Calculated properties

DFT (LDA) run on Ga2Cu2ScCa in P-3m1, no. 164 finished: lowest optical phonon at the zone centre (negative if imaginary) = 101.4 cm⁻¹